Simulation summary

At the EAM (force field) level, monoclinic TaW2Ti (No. 6) shows a bulk modulus of 202 GPa.
At the MACE-MPA-0 (machine-learned potential) level, monoclinic YWO4 (No. 15) shows a bulk modulus of 144 GPa.
According to PBEsol, tetragonal MoRuAl (No. 107) has a bulk modulus of 232 GPa.
According to PBEsol, tetragonal ordered Mg0.5Cd0.25Zn0.25O (No. 115) has a bulk modulus of 123 GPa.
According to optB88-vdW, rhombohedral Ca2OS (No. 166) has a bulk modulus of 79 GPa.
According to PET-OMat-S (machine-learned potential), tetragonal Sn13C (No. 119) has a bulk modulus of 39 GPa.
According to SevenNet-l3i5 (machine-learned potential), monoclinic ordered InBr0.75Cl0.25 (No. 8) has a bulk modulus of 7 GPa.
At the LDA level, H6O2ICl (R3m) (remark: doubtful: it relaxed to a cell whose proportions differ from the given one's by over 8%) shows a bulk modulus of 17 GPa.
According to HSE06, trigonal YCu2As2 (No. 164) has a bulk modulus of 91 GPa.
At the SevenNet-0 (machine-learned potential) level, orthorhombic AlCoIrNi (No. 47) (remark: doubtful: it relaxed to a cell whose proportions differ from the given one's by over 8%) shows a bulk modulus of 165 GPa.
According to PET-MAD-S 1.6 (machine-learned potential), rhombohedral Cd2Zn4S5Se (No. 160) has a bulk modulus of 66 GPa.
According to Stillinger-Weber (force field), monoclinic Hg6S2Te3Se (No. 8) has a bulk modulus of 49 GPa.
According to PBEsol, cubic LaAlF6 (No. 225) has a bulk modulus of 87 GPa.
At the SevenNet-0 (machine-learned potential) level, monoclinic Li2AgPSe3S (No. 8) (remark: doubtful: it relaxed to a cell whose proportions differ from the given one's by over 8%) shows a bulk modulus of 19 GPa.
According to PBEsol, tetragonal Ba2RuRhSi2 (No. 115) has a bulk modulus of 26 GPa.
According to PBEsol, tetragonal Al3Sc2Au2Zn (No. 115) has a bulk modulus of 107 GPa.
According to HSE06, tetragonal CaPdGa2Sn (No. 107) has a bulk modulus of 71 GPa.
According to SevenNet-l3i5 (machine-learned potential), monoclinic Mg2TiGeO6 (No. 12) has a bulk modulus of 155 GPa.
At the r2SCAN level, Cs2Rb2TlBr5 (C2) shows a bulk modulus of 13 GPa.
At the MACE-MPA-0 (machine-learned potential) level, Cs2RuBr5Cl (I4mm) shows a bulk modulus of 11 GPa.
According to MACE-MPA-0+D3(BJ) (machine-learned potential), rhombohedral NaLa2TaO6 (No. 146) has a bulk modulus of 70 GPa.
At the MACE-MPA-0 (machine-learned potential) level, tetragonal Pt2NiAl (No. 123) shows a bulk modulus of 211 GPa.
At the BEEF-vdW level, tetragonal MnAlSn (No. 107) shows a bulk modulus of 121 GPa.
At the MACE-MPA-0+D3(BJ) (machine-learned potential) level, rhombohedral SrAl2SnO6 (No. 148) shows a bulk modulus of 115 GPa.
According to PBEsol, zinc-blende Si0.5Ge0.5 (No. 216) (under 4.5 GPa pressure) has a bulk modulus of 101 GPa.
At the PET-OMAD-S (machine-learned potential) level, rhombohedral ordered Sc0.5In0.5N (No. 166) shows a bulk modulus of 184 GPa.
At the PET-OMAD-S (machine-learned potential) level, In4Al2PAs5 (P3m1) shows a bulk modulus of 60 GPa.
According to PBEsol, trigonal TiSiC2 (No. 156) has a bulk modulus of 180 GPa.
At the PET-OMAD-S (machine-learned potential) level, hexagonal Ba2CuZnGa2 (No. 187) shows a bulk modulus of 39 GPa.
According to PBEsol, VNi2 (Cmcm) has a bulk modulus of 232 GPa.
According to PBEsol, hexagonal VCrIr3Mn3 (No. 187) has a bulk modulus of 323 GPa.
At the SevenNet-l3i5 (machine-learned potential) level, TiVW2 (P4/mmm) shows a bulk modulus of 204 GPa.